crystal; symmetry; case; theory; remark; result
Ag2Al2SSe3; C2; +3.6% uniaxial strain along [100]; r2SCAN+rVV10; -; "E_strained − E_unstrained 4.103 meV atom⁻¹; tension-positive uniaxial stress 1.628 GPa"
H2HgNCl; Pmma; +1% uniaxial strain along [010], other dimensions held; rVV10; -; "E_strained − E_unstrained 0.223 meV atom⁻¹; tension-positive uniaxial stress 0.460 GPa"
ordered Sc0.75Al0.25N; R-3m; -1% biaxial strain in the (0001) plane; r²SCAN; -; "E_strained − E_unstrained 3.891 meV atom⁻¹; mean biaxial stress (tension positive) -5.582 GPa"
NaBi2TaO6; R3; -1.5% biaxial strain in the (10-10) plane; GGA-PBEsol; -; "E_strained − E_unstrained 1.746 meV atom⁻¹; mean biaxial stress (tension positive) -1.338 GPa"
Tl2H2I3Br; Fmm2; +0.5% biaxial strain in the (001) plane; r²SCAN; -; "E_strained − E_unstrained 0.141 meV atom⁻¹; mean biaxial stress (tension positive) 0.136 GPa"
Mg2CdHgTe4; P3m1; -2% biaxial strain in the (0001) plane; WC; -; "E_strained − E_unstrained 6.042 meV atom⁻¹; mean biaxial stress (tension positive) -1.383 GPa"
LaCO3F; P-62m; +1.2% shear strain between [0001] and [11-20]; OFR2; -; "E_strained − E_unstrained 0.228 meV atom⁻¹; shear stress τ 0.466 GPa"
Ge2SiC; Pmm2; +3% biaxial strain in the (001) plane, other dimensions held; r²SCAN; doubtful: the k-mesh, or the interpolation on it, may be too coarse; "E_strained − E_unstrained 21.65 meV atom⁻¹; mean biaxial stress (tension positive) 6.789 GPa"